Computed values

formula; space group; system; theory; remark; result
Ga2PAs; P3m1; constrained to the Al2PAs lattice; GGA-PBEsol; -; lowest optical phonon frequency at Γ (imaginary shown as negative) 63.51 cm-1
MgPbO2; P4/nmm; +1.6% uniaxial strain along [001], other dimensions held; GGA-PBEsol; -; "lowest optical phonon frequency at Γ (imaginary shown as negative) -93.93 cm-1; mean clamped-ion dielectric constant 4.378"
antimony; -; two-dimensional crystal; r²SCAN; -; lowest optical phonon frequency at Γ (imaginary shown as negative) 167.0 cm-1
CdHgZn2S4; P3m1; -; PET-OMAD-S (machine-learned potential); -; lowest optical phonon frequency at Γ (imaginary shown as negative) 27.12 cm-1
Ge3Si; P3m1; -; DFT-LDA; -; lowest optical phonon frequency at Γ (imaginary shown as negative) 63.93 cm-1
PtMn3; Pm-3m; -; GGA-PBE; not the ground state; lowest optical phonon frequency at Γ (imaginary shown as negative) 118.2 cm-1
Mg3ZnO4; R-3m; uniaxial strain ∥ [11-20]: +0.5%; rigid-ion Morse (force field); -; lowest optical phonon frequency at Γ (imaginary shown as negative) 129.9 cm-1
Ge5Si3; P3m1; uniaxial strain ∥ [11-20]: -0.8%; Tersoff (force field); -; lowest optical phonon frequency at Γ (imaginary shown as negative) 78.88 cm-1